Calculated properties

Se-substituted In$_{2}$O$_{3}$ (Ia-3, 4.17% of the O sublattice, dopant concentration 1.9×10²¹ cm⁻³), neutral dopants in a periodic supercell, undoped r2SCAN lattice parameters, without SOC
functional: LAK on r2SCAN geometries
remark: not checked against measurements
computed band center of the second-lowest in-gap dopant band relative to E$_{VBM}$: 0.71 eV
computed second-lowest in-gap impurity band bottom above the VBM: 0.65 eV
computed second-lowest in-gap impurity-band top, E − E$_{VBM}$: 0.77 eV
filling of the second-lowest dopant-induced band in the gap: 100 %
Se character of the second-lowest impurity band in the band gap: 30 %
projection onto Se's neighbours of the second-lowest in-gap impurity band: 8 %